rev-vdW-DF2 on r2SCAN+rVV10 geometries run on one Ni atom on free-standing monolayer 1H-WS2 with a vacancy of one W and three of its S neighbours (cut from the upper face) (remark: not checked against measurements; assumes that the spin changes freely; leaving the opening costs more) finished: crossing barrier from the upper face to the lower face, with the landed adatom as initial state = 0.10 eV, E_b(bottom→top) through the sheet, referenced to the landing site = 0.04 eV
r2SCAN molecular dynamics run on (0001) surface of graphite, one impact of a neutral 36 eV Ar atom, incident along the normal, aimed at a point 0.1 Å from the highest C atom, on a line that passes 0.10 Å from C at the top and 1.36 Å from C at the top, slab at 0 K (remark: not checked against measurements; one trajectory, not a mean) finished: reflected Ar kinetic energy = 7.75 eV, fraction of incident energy retained by the reflected Ar = 21.5 %, polar emission angle of reflected argon, measured from the target normal = 2 degrees, angle between the incident and final velocities of the scattered Ar = 178 degrees
HSE06 on r2SCAN geometries run on low-density amorphous InGaZnO4 (5.53 g/cm³), O atom (bonded to 1 Ga and 2 Zn; to 2 Ga and 1 Zn without the defect; 3.73 Å from the defect) at an O vacancy (charge +2; the missing O was bonded to 2 In, 1 Ga and 1 Zn; nearest metals Ga at 2.2 Å, In at 2.3 Å, In at 2.6 Å, Zn at 3.7 Å and Zn at 3.7 Å) (remark: such values missed their lab check; a learned potential made the glass; includes a lasting rearrangement of the glass) finished: ¹⁷O quadrupolar coupling constant C_Q = 4.12 MHz
r2SCAN-D4//ωB97X-D3(BJ) run on the gas-phase dissociation GeClI → GeI + Cl (remark: not checked against measurements) finished: BDE(0 K) = 3.98 eV
rev-vdW-DF2//r2SCAN+rVV10 run on OH-terminated amorphous Al2O3 (7.2 OH nm⁻²), reaction [C5H7O2]* + MoOCl4 → Cl* + [C5H7O2]MoOCl3* at a full inhibitor layer of acetylacetone (enol) (bound by Hacac + OH* → C5H7O2* + H2O; 3.6 per nm²), lateral cell area: 1.11 nm² (remark: not checked against measurements; a higher saddle may lie on the way; an unconfirmed saddle; one patch of a glass that a learned potential made; the slab has a lower form) finished: ΔE_TS (vs. separated reactants) = 2.37 eV
r2SCAN+rVV10 on rescaled rev-vdW-DF2 geometries run on outward diffusion of O at the Pd(100) surface, 1.6 O atoms/nm², from its most stable site up to 2.15 Å deep to that on the surface finished: overall energy barrier without zero-point correction = 0.07 eV
DFT-PBEsol run on individual Mo adatom on a one-atom-thick W overlayer lattice-matched to its Mo(110) substrate (remark: not checked against measurements; the added element's arrangement is assumed) finished: hopping barrier along the easiest diffusion direction = 0.772 eV
DFT-PBEsol run on wurtzite AlN with B on 16.7% of the cation sites, (0001) film at +2% biaxial strain, one quasi-random Al40B8N48 cell (remark: the same calculation in r2SCAN+rVV10 missed its lab check) finished: k_t^2 = 11.0 %
PW6B95-D3(BJ)//ωB97X-D3(BJ) run on reactant adduct of the vapor-phase abstraction step Ga(C2H5)3 + OH → Ga(C2H4)(C2H5)2 + H2O, spin-1/2 state (remark: not checked against measurements) finished: ΔH_298 with respect to the isolated reactants = -194.7 kJ/mol
RPBE on r2SCAN geometries run on Mo on Ta's site in amorphous Ta50C25N25, mean over sites (remark: not checked against measurements; a learned potential made the glass) finished: substitution energy relative to bulk Mo and bulk Ta = 0.89 eV
r2SCAN+rVV10 run on freestanding (100)-oriented antipolar Pbca Hf0.5Zr0.5O2 thin film with a thickness of 6 cation layers, indices based on a 10.0 × 5.2 × 5.1 Å unit cell, layered Hf/Zr ordering, 3 adsorbed H2O per face, 27 Å² surface cell (remark: not checked against measurements; some molecules are loosely bound and turn easily; sensitive to the arrangement of H) finished: mean Bader charge of H2O bound to no cations (at the face with the lower vacuum level) = 0.00 e
DFT-r2SCAN run on near-interface regular Ga–O bond, a-Al2O3 on a-InGa3Zn2O8, 1.3 Å into the amorphous Al2O3 from interface 1, total charge 0, reaction: among the atoms of Ga-O + H2, a step that breaks H-H and forms O-H and Al-H (remark: one path at one site in one model; a more direct path may be much lower; a higher saddle may be missing; not checked against measurements) finished: energy of the transition state with respect to the neutral site plus free H2 = 2.51 eV
HSE06 ΔSCF run on amorphous Al2O3 layer on the ZnO(11-20) substrate, O atom (bonded to 3 Al at 1.79 to 1.80 Å; 5.2 Å into the amorphous Al2O3 from the interface) in a stack (remark: atoms' shifts narrowly missed their lab check; one small model of the interface; includes this model's interface dipole) finished: O 1s chemical shift from the average binding energy in the bulk-like region of the ZnO = 1.04 eV
DFT-r2SCAN run on amorphous 10:1:1 indium-gallium-zinc oxide, O atom (bonded to 4 In; 2.49 Å from the defect) at an O vacancy (charge +2; the missing O was bonded to 3 In; nearest metals In at 2.1 Å, In at 2.3 Å, In at 2.5 Å, In at 2.9 Å and In at 3.4 Å) (remark: not checked against measurements; a learned potential made the glass; without the cell's charged background, about 0.2 eV higher per unit of positive charge; with the core hole its sign may differ) finished: initial-state ΔBE(O 1s) vs. the O mean in the defect-free film = 0.52 eV, initial-state chemical shift of the O 1s XPS binding energy from the same atom's defect-free value = 0.61 eV
DFT-r2SCAN run on N dopant at the O site of amorphous In-Ga-O with cation ratio In:Ga = 1:2, charge -1, as a nitride ion, with N bonded to Ga at 1.86 Å, Ga at 1.92 Å, Ga at 2.21 Å, In at 2.24 Å (remark: a learned potential made the glass) finished: harmonic wavenumber of the highest localised defect vibration (host immobilised) = 700 cm⁻¹, Bader charge on that N atom = -1.60 e
transition-state theory on optB88-vdW//r2SCAN+rVV10 run on clean ruthenium (0001) surface, reaction [C6H6N]* + Ru(C6H6)(chd) → [C6H6N]Ru(C6H6)* + chd (Ru(C6H6)(chd) = (benzene)(1,3-cyclohexadiene)ruthenium) at a full inhibitor layer of aniline (bound by aniline → C6H6N* + ½ H2; 1.9 per nm²), 10 Pa gas pressure, 1.57 nm² cell (remark: not checked against measurements; from a constrained structure, not a true saddle; the true top may be higher; with estimated vibrations) finished: log10 k_fwd (k_fwd in s⁻¹, adsorbed reactant) at 250 °C = -0.2
PBEsol ΔSCF on r2SCAN geometries run on bixbyite In2O3, hafnium–oxygen defect pair (Hf_In–O_i), charge +1, on the In site with 6 O at 2.13 to 2.23 Å, atom: O with 1 O at 1.48 Å, 1 Hf at 2.12 Å and 2 In at 2.18 to 2.30 Å, bonded to the defect's own O (remark: such values missed their lab check) finished: O 1s core-electron binding energy shift (ΔCEBE) relative to the pristine lattice = 2.84 eV
PBE0-D3(BJ)//ωB97X-D3(BJ) run on the gas-phase dissociative electron attachment e⁻ + Rh(C5Me5)(C2H4) → Rh(C2H4) + C5Me5⁻ (remark: not checked against measurements) finished: thermodynamic threshold energy at 0 K = 1.93 eV
RPBE//rev-vdW-DF2 run on dissociation step *Al(CH2CHCH2)(C2H5)2 → *Al(CH2CHCH2)(C2H5) + *C2H5 on the (110) facet of NiAl terminated by both Al and Ni (remark: this method puts whole depositions too far uphill) finished: reaction energy relative to isolated adsorbed species, without coadsorbate interactions = -0.21 eV
r2SCAN ΔSCF run on amorphous 1:3:6 indium-gallium-zinc oxide, O atom (neighbours Zn at 1.86 Å (which has 3 O), Ga at 1.90 Å (4 O), Zn at 1.99 Å (4 O), Zn at 2.07 Å (3 O); 2.73 Å from the defect) at an O vacancy holding one H (charge +1; as H on metal; the missing O was bonded to 1 Ga and 2 Zn; nearest metals Ga at 1.8 Å, Zn at 1.9 Å, Zn at 2.3 Å, Zn at 2.6 Å and Ga at 3.3 Å) (remark: not checked against measurements; a learned potential made the glass; without the cell's charged background, about 0.2 eV higher per unit of positive charge) finished: O 1s chemical shift in binding energy, referenced to the average of all O sites in the defect-free film = 0.89 eV
r2SCAN + Boltzmann transport run on Li2PdIn in F-43m (remark: this method missed its lab check) finished: electron mean free path at 295 K, ρλ/ρ_ph = 10.9 nm, current-weighted average mean free path of electrons at 295 K = 11.5 nm
rev-vdW-DF2 run on substitutional Pd at the Sc site 2.6 Å below the Al/Sc-terminated Al3Sc(111) surface (remark: this method missed its lab check on pure metals) finished: substitution energy of Pd for Sc relative to bulk Pd and bulk Sc = 0.72 eV, ΔE_seg (this site minus the equivalent site at 4.9 Å depth) = -0.53 eV
B2GP-PLYP-D3(BJ)//ωB97X-D3(BJ) run on the gas-phase ion-pair formation e⁻ + ZnMe(OSiMe3) → ZnMe⁺ + OSiMe3⁻ + e⁻ (remark: not checked against measurements) finished: thermodynamic threshold energy at 0 K = 8.97 eV
optB88-vdW//r2SCAN+rVV10 run on amorphous Si3N4 with 4.3 NH2 and 4.3 NH per nm², reaction N-H* + MoCl5 → N-MoCl4* + HCl at a full inhibitor layer of methanesulfonic acid (bound by MeSO3H + NH2* → CH3SO3* + NH3; 3.4 per nm²), 1.16 nm² cell (remark: not checked against measurements; its edge-sharing tetrahedra may be unusually reactive; one patch of a glass that a learned potential made; the slab has a lower form) finished: final-state energy with products adsorbed, relative to reactants at infinite separation = -0.46 eV, net reaction energy with reactants and products at infinite separation = -0.06 eV